DFT results

## Ag$_{3}$Cl$_{2}$F (space group I4/mmm)
r²SCAN results
mean Bader charge (Ag): 0.66 e
mean Bader charge (Cl): -0.59 e
mean Bader charge (F): -0.78 e

## Rb$_{2}$KUO$_{4}$ (space group C2/m)
r²SCAN+U results
mean Bader charge (Rb): 0.82 e
mean Bader charge (K): 0.82 e
mean Bader charge (U): 2.72 e
mean Bader charge (O): -1.29 e

## Sc$_{2}$Pd$_{6}$Pt (space group Fmmm)
r²SCAN results
mean Bader charge (Sc): 1.64 e
mean Bader charge (Pd): -0.41 e
mean Bader charge (Pt): -0.84 e

## La$_{6}$SbAs$_{3}$P$_{2}$ (space group C2/m)
r²SCAN+rVV10 results
mean Bader charge (La): 1.67 e
mean Bader charge (Sb): -1.54 e
mean Bader charge (As): -1.67 e
mean Bader charge (P): -1.74 e

## V3MoGa2C2 (space group P3m1)
r²SCAN results
mean Bader charge (V): 1.22 e
mean Bader charge (Mo): 0.82 e
mean Bader charge (Ga): -0.54 e
mean Bader charge (C): -1.71 e

## Ti$_{3}$Pt$_{2}$Ga (space group P4/mmm)
r²SCAN results
mean Bader charge (Ti): 1.29 e
mean Bader charge (Pt): -1.43 e
mean Bader charge (Ga): -1.02 e

## Ti$_{2}$AlN (space group R3m)
r²SCAN results
mean Bader charge (Ti): 1.32 e
mean Bader charge (Al): -0.76 e
mean Bader charge (N): -1.88 e

## Ca$_{2}$Pd$_{6}$B (space group P4/mmm)
r²SCAN results
mean Bader charge (Ca): 1.35 e
mean Bader charge (Pd): -0.47 e
mean Bader charge (B): 0.12 e

## Sr2FeTiO6 (space group Fm-3m)
r²SCAN+U results
mean Bader charge (Sr): 1.63 e
mean Bader charge (Fe): 1.98 e
mean Bader charge (Ti): 2.34 e
mean Bader charge (O): -1.26 e

## BaIr2Zn5 (space group Immm)
r²SCAN results
mean Bader charge (Ba): 1.31 e
mean Bader charge (Ir): -1.31 e
mean Bader charge (Zn): 0.26 e

## Zr$_{2}$TiS$_{4}$ (space group C2/m)
r²SCAN results
mean Bader charge (Zr): 1.86 e
mean Bader charge (Ti): 1.53 e
mean Bader charge (S): -1.31 e

## HgCd$_{5}$Cl$_{12}$ (space group C2/m)
r²SCAN+rVV10 results
mean Bader charge (Hg): 0.95 e
mean Bader charge (Cd): 1.21 e
mean Bader charge (Cl): -0.58 e

## LaTaSe$_{3}$ (space group C2/m)
r²SCAN results
mean Bader charge (La): 1.74 e
mean Bader charge (Ta): 1.46 e
mean Bader charge (Se): -1.07 e

## Ti$_{6}$NbGa$_{5}$ (space group Immm)
r²SCAN results
mean Bader charge (Ti): 1.03 e
mean Bader charge (Nb): -0.37 e
mean Bader charge (Ga): -1.16 e

## RbCrV$_{2}$O$_{7}$ (space group P2/c)
r²SCAN+U results
mean Bader charge (Rb): 0.90 e
mean Bader charge (Cr): 1.91 e
mean Bader charge (V): 2.29 e
mean Bader charge (O): -1.06 e

## Sc$_{2}$Hf$_{2}$Sn$_{2}$N (space group I4/mmm)
r²SCAN results
mean Bader charge (Sc): 1.50 e
mean Bader charge (Hf): 1.27 e
mean Bader charge (Sn): -1.76 e
mean Bader charge (N): -2.02 e